Formula & System & Method & Remark & Result \\
\hline
amorphous multicomponent oxide with In, Ga and Zn cations in a mole ratio of 1:3:6 & O atom (of a hydroxyl; neighbours Ga at 1.92 Å (which has 3 O), Zn at 2.09 Å (4 O), Zn at 2.11 Å (4 O); H at 0.984 Å; 0.98 Å from the defect) at an O vacancy holding two H (charge +2; as one H on metal and a hydroxyl; the missing O was bonded to 1 Ga and 3 Zn; nearest metals Ga at 1.6 Å, Zn at 2.1 Å, Zn at 2.1 Å, Zn at 2.6 Å and In at 3.4 Å) & HSE06 on r2SCAN geometries & such values missed their lab check; a learned potential made the glass & ¹⁷O quadrupolar coupling constant C_Q -5.15 MHz; asymmetry parameter η of the electric field gradient tensor 0.52 \\
polar orthorhombic ZrO$_2$ (No. 29) with 3.12% of the anions replaced by N and 1.56% of the O sites vacant to balance charge & clamping: polar-phase (111) plane at +2% biaxial strain, orientation: lowest in energy for this phase, cell: Zr$_{32}$O$_{61}$N$_2$ & r2SCAN+rVV10 & - & average AIM (Bader) charge of Zr 2.67 e; average AIM (Bader) charge of O -1.35 e; average AIM (Bader) charge of N -1.69 e \\
amorphous indium zinc oxide with an atomic In:Zn ratio of 1:3 & O atom (neighbours Zn at 1.94 Å (which has 4 O), Zn at 1.96 Å (4 O), Zn at 2.01 Å (4 O), Zn at 2.01 Å (3 O); 2.4 Å from the defect) at an O vacancy (charge 0; the missing O was bonded to 2 In and 1 Zn; nearest metals Zn at 1.2 Å, In at 1.9 Å, In at 2.1 Å, Zn at 3.2 Å and Zn at 3.4 Å) & r2SCAN with a full core hole & such values missed their lab check; a learned potential made the glass & O K-edge onset energy relative to that of the same atom in the defect-free cell -0.04 eV; O K-edge XANES centroid shift (same atom, with defect minus without) -0.10 eV \\
amorphous gallium zinc oxide with an atomic Ga:Zn ratio of 2:1 & O atom (neighbours Ga at 1.83 Å (which has 4 O), Ga at 1.87 Å (4 O), Zn at 2.00 Å (4 O)), non-defective cell, melt-quench realization 5, spectrum broadened by 1 eV, photon energies calibrated using the experimental ZnO peak & r2SCAN with a full core hole & such values missed their lab check; a learned potential made the glass & O K-edge absorption onset at a cross section of 0.25 Mb 532.63 eV; spectral centroid E$_c$ of the oxygen K-edge absorption in the range 528 to 548 eV 538.49 eV; energy position of peak 1 of 4 in the O K-edge X-ray absorption near-edge structure 536.0 eV; photon energy of O K-edge absorption peak 2 of 4 537.8 eV; hν at O K-edge XAS peak 3 of 4 541.0 eV; position of the 4th of 4 absorption peaks at the O K edge 546.3 eV \\
amorphous In-Zn oxide (In:Zn = 2:1) & O atom (neighbours In at 2.14 Å (which has 5 O), In at 2.19 Å (5 O), In at 2.31 Å (4 O), In at 2.54 Å (6 O); 2.1 Å from the defect) at an O vacancy (charge 0; the missing O was bonded to 3 In; nearest metals In at 1.9 Å, In at 2.0 Å, In at 2.5 Å, Zn at 3.0 Å and Zn at 3.1 Å) & LAK with a full core hole on r2SCAN geometries & such values missed their lab check; a learned potential made the glass & O K-edge onset energy relative to that of the same atom in the defect-free cell -0.28 eV; O K-edge XANES centroid shift (same atom, with defect minus without) 0.07 eV \\
(2×1)-reconstructed Si$_{0.5}$Ge$_{0.5}$(100) with each dimer atom capped by a single Cl & surface Si atom (bonded to Si and 3 Ge, and to N of the adsorbate; 2.8 Å below the adsorbate-free surface's top heavy atom) beside intact adsorbed NH3, adsorption density 0.82 nm⁻² & PBEsol ΔSCF on r2SCAN+rVV10 geometries & one random arrangement of the alloy & E$_B$(Si 2p3/2) (adsorbate-free surface E$_{vac}$ = 0, calibrated to one experimental line) 105.88 eV; Si 2p3/2 relative binding energy (substrate line set to zero) 0.52 eV \\
Rh monomer at a close-packed step on V(110) & - & transition-state theory on RPBE with PBEsol's prefactor & the same calculation in r2SCAN+rVV10 missed its lab check on barriers; the adatom is metastable, as it's lower once it enters or rearranges the surface & ledge-diffusion hop rate per path along the step bottom at 25 °C 790000 s⁻¹; ledge-diffusion hop rate per path along the step bottom at 100 °C 1.5e+07 s⁻¹; ledge-diffusion hop rate per path along the step bottom at 250 °C 4.5e+08 s⁻¹; ledge-diffusion hop rate per path along the step bottom at 400 °C 3e+09 s⁻¹ \\
fluorinated bixbyite In2O3(111), with 3.4 bridging F per nm² & recoil ejection of F from the surface, kick along the outward normal to the F atom, which has 3 F-In bonds to the surface and lies 0.32 Å below the highest atom, 1.78 nm² cell at 0 K & PBEsol on r2SCAN geometries & not checked against measurements & frozen-geometry removal energy E$_{rem}$ of neutral F 5.62 eV \\
amorphous multicomponent oxide with In, Ga and Zn cations in a mole ratio of 2:1:3 & O atom (neighbours Zn at 1.90 Å (which has 4 O), Ga at 1.92 Å (4 O), Zn at 1.96 Å (4 O), In at 2.27 Å (6 O); 2.8 Å from the defect) at an O vacancy (charge +2; the missing O was bonded to 2 In and 1 Zn; nearest metals Zn at 2.4 Å, Zn at 2.6 Å, In at 2.7 Å, In at 3.0 Å and In at 3.1 Å), broadening of 1 eV, energy axis shifted so the ZnO peak matches experiment & LAK with a full core hole on r2SCAN geometries & such values missed their lab check; a learned potential made the glass & O K-edge absorption onset at a cross section of 0.25 Mb 532.09 eV; spectral centroid E$_c$ of the oxygen K-edge absorption in the range 528 to 548 eV 538.67 eV; energy position of peak 1 of 3 in the O K-edge X-ray absorption near-edge structure 535.0 eV; photon energy of O K-edge absorption peak 2 of 3 537.3 eV; hν at O K-edge XAS peak 3 of 3 545.7 eV \\
the reaction H2* → 2 H* on Ru(0001) precovered with 5.9 C2H5 per nm² & 1.02 nm² cell & harmonic transition-state theory on optB88-vdW//rev-vdW-DF2 & the same calculation in rev-vdW-DF2 missed its lab check on clean surfaces' barriers; no saddle, as the path falls straight to the products & log10(k$_{rev}$/s⁻¹) at 300 °C, per site at unit coverages 6.2 \\
gas-phase dissociation CoCp(CO)(NMe3) → CoCp(CO) + NMe3 & - & PBE0-D3(BJ)//ωB97X-D3(BJ) & not checked against measurements; the double hybrid and the other functionals disagree; a ground state's spin is unsure & 0 K bond dissociation energy 0.60 eV \\
amorphous gallium zinc oxide with an atomic Ga:Zn ratio of 5:1 & Ga atom (bonded to 4 O; 3.30 Å from the defect) at an O vacancy holding two H (charge +2; as one H on metal and a hydroxyl; the missing O was bonded to 2 Ga and 1 Zn; nearest metals Ga at 1.8 Å, Ga at 2.1 Å, Zn at 2.5 Å, Ga at 2.9 Å and Ga at 3.1 Å) & r²SCAN & such values missed their lab check; a learned potential made the glass; the sign means little, as η is near 1 & ⁷¹Ga NMR quadrupolar coupling parameter C_Q 19.8 MHz; asymmetry parameter η of the electric field gradient tensor 0.92 \\